HfRu4Y3 (R-3m) by r²SCAN -> plasma frequency ω_p 5.80 eV, rms Fermi velocity ⟨v_F²⟩^(1/2) 6.88 ×10⁵ m/s, ρλ 10.4 ×10⁻¹⁶ Ω m², min. plasma freq. 5.71 eV, ω_p,max 5.97 eV, ρλ along the most favorable axis 9.90 ×10⁻¹⁶ Ω m²
BaSrCa2Zn (P4/mmm) by r²SCAN -> plasma frequency ω_p 2.47 eV, rms Fermi velocity ⟨v_F²⟩^(1/2) 3.37 ×10⁵ m/s, ρλ 29.7 ×10⁻¹⁶ Ω m², min. plasma freq. 2.38 eV, ω_p,max 2.51 eV, ρλ along the most favorable axis 29.1 ×10⁻¹⁶ Ω m²
γ-HZr (P4_2/mmc) by r²SCAN -> plasma frequency ω_p 3.91 eV, rms Fermi velocity ⟨v_F²⟩^(1/2) 4.22 ×10⁵ m/s, ρλ 14.2 ×10⁻¹⁶ Ω m², min. plasma freq. 3.19 eV, ω_p,max 5.07 eV, ρλ along the most favorable axis 8.83 ×10⁻¹⁶ Ω m²
FeGa2Pd8 (C2/m) by r²SCAN -> plasma frequency ω_p 4.28 eV, rms Fermi velocity ⟨v_F²⟩^(1/2) 4.70 ×10⁵ m/s, ρλ 15.1 ×10⁻¹⁶ Ω m², min. plasma freq. 3.87 eV, ω_p,max 4.60 eV, ρλ along the most favorable axis 14.1 ×10⁻¹⁶ Ω m²